Crystal & System & Method & Remark & Result \\
\hline
monoclinic HfO2(010) between Pt(111) electrodes & Hf atom (bonded to 7 O at 2.00 to 2.27 Å; 5.2 Å into the monoclinic HfO2(010) from the electrode's outer plane) in a stack & DFT (r2SCAN) & one small model of the interface & q_Bader(Hf) in the ground state 2.72 e; number of electrons gained by the core-ionized atom in bands within ~1 eV of E_F 0.11 \\
rock-salt zirconium mononitride & Bᵢ defect, in the lowest form on its migration path & DFT (PBEsol) & a rival form or path lies close; not checked against measurements & relaxation volume 12.9 Å3 \\